Task: estimate the r2SCAN shifted to the HSE06 gap result for BiGaO3 (space group P21/c).
Answer: refractive index at 589 nm (along b) 2.15, refractive index at 589 nm (along c) 2.17 and refractive index at 589 nm (perpendicular to the bc plane) 2.27

Q: What does r2SCAN shifted to the HSE06 gap + spin-orbit coupling give for TlNaI$_{2}$ (space group R$\bar{3}$m, #166)?
A: The refractive index at 589 nm (across c) is 2.27 and the refractive index at 589 nm (along c) is 2.37.